1. cubic Sc2O3 (Ia-3), Au migration by the interstitial mechanism, path: the lowest for long-range travel, charge +1: r²SCAN (remark: a rival form or path lies close; it may have changed its form; not checked against measurements) migration barrier at +2% biaxial strain in the (001) plane in the most favourable orientation 1.080 eV